Computed values

HSE06 run on Al₃PdHf₂ in P6₃/mmc, Sn_{Al} defect, 1 in 18 finished: substitutional energy = 0.6 eV
r2SCAN+D3(BJ) run on Ga₂In₄Te₃Se₃ in Cm, As_{Te} defect (next to 2 Ga and 1 In), 1 in 9 finished: substitutional energy = 1.0 eV
LDA run on G-phase Al₁₂Mn, Ga_{Al} defect, 1 in 24 (remark: doubtful: it includes the strain energy of another functional's geometry) finished: substitutional energy = 0.1 eV
r2SCAN+D3(BJ) run on β-GaSe in P6₃/mmc, Ta_{Se} defect, 1 in 16 finished: substitutional energy = 5.6 eV